Compound  Case  Functional  Remark  Nuclear quadrupole interaction constant C_Q(¹¹⁵In) [MHz]  EFG tensor asymmetry
a-InGaZnO$_{4}$  In atom (bonded to 4 O; 3.33 Å from the defect) at an O vacancy holding one H (charge +1; as H on metal; the missing O was bonded to 2 Ga and 1 Zn; nearest metals Ga at 1.8 Å, Zn at 2.0 Å, Ga at 2.8 Å, Zn at 3.2 Å and In at 3.3 Å)  DFT-r2SCAN  such values missed their lab check, which had only other elements; a learned potential made the glass  204  0.21